With r2SCAN+D3(BJ)-ATM, we obtain for Zn$_4$SnSiO$_8$ (No. 216) an average electron effective mass of 0.27 m_e.

With PBE, we obtain for the (10-10) surface of Pb4S3Se (R-3m) (6.2 Å film) a specific surface energy of 0.37 J/m2.

Calculations on bcc Fe (111) (film 10.5 angstroms in thickness) with PET-OMat-S (machine-learned potential) yield a specific surface energy of 2.77 J/m2. As measured, Fe (δ, Im-3m) has a mean surface energy of 2.08 J/m² (polycrystal).

Calculations on the point defect N$_{\mathrm{O}}$ (next to 2 Hf and 1 Sn) in HfSnO$_4$ (No. 109) (dopant: N, 12.5%) with PBEsol yield a total spin moment per cell of 1 μB.

With r2SCAN, we obtain for the (110) surface of δ-TiH2 (Fm-3m) (13.9 Å film) an electron work function of 3.11 eV.

Calculations on the point defect As$_{\mathrm{Ge}}$ in Y$_4$Ge$_3$ (No. 220) (dopant: As, 16.7%) with r2SCAN yield an a-axis length of 8.820 angstrom, a mean dopant-site bond length (CN = 8) of 3.070 angstrom and a change in cell volume per atom of -0.832 %.

Calculations on HfZrC$_2$ (10$\bar{1}$0) (No. 166) (film 3.8 angstroms in thickness) with r2SCAN yield an ionization energy of 3.65 eV.

Calculations on NaLiSc$_2$Te$_4$ (No. 123) with SCAN yield an enthalpy of formation of -1.17 eV atom⁻¹.

With PBE+D3(BJ), we obtain for the point defect Cd$_{\mathrm{Ga}}$ (next to 1 Ga and 3 Te) in Ga$_2$TeSe (No. 187) (on 1 of 16 sublattice sites) a computed HOMO-LUMO energy gap ΔE$_{HL}$ of 0.000 eV.

Calculations on CuNiZn$_2$S$_8$ (No. 2) with r2SCAN yield an enthalpy of formation of -0.38 eV atom⁻¹.

Calculations on a neutral Ti vacancy (site 2 of 2) in TaTi3Se8 (P-3m1) (36-atom cell, from the pure elements) with optB88-vdW (remark: doubtful: it includes the strain energy of another functional's geometry) yield a ΔE$_f$ of 5.55 eV.

Calculations on the point defect Sn$_{\mathrm{Ga}}$ (site 4 of 4) in Ga$_4$AlAs$_5$ (No. 160) (on 1 of 16 sublattice sites) with PBE yield an a-axis length of 4.111 angstrom, a lattice constant c of 50.01 angstrom, a mean dopant-site bond length (CN = 4) of 2.649 angstrom and a change in cell volume per atom of 2.054 %.

Calculations on the neutral point defect Li$_{\mathrm{i}}$ in CSi$_9$ (No. 119) (C-rich limit, 50-atom supercell) with PBE yield a ΔE$_f$ of -0.01 eV.

Calculations on InSb (110) (film 14.1 angstroms in thickness) with r2SCAN (remark: doubtful: it includes the strain energy of another functional's geometry) yield a specific surface energy of 0.44 J/m2.

With PBE, we obtain for a two-dimensional crystal of Hf$_3$ZrSeS$_7$ an enthalpy of formation of -1.56 eV atom⁻¹.

With PBEsol, we obtain for the (11-20) surface of ferroelectric LiNbO3 (R3c) (10.3 Å film) an ionization energy of 7.00 eV.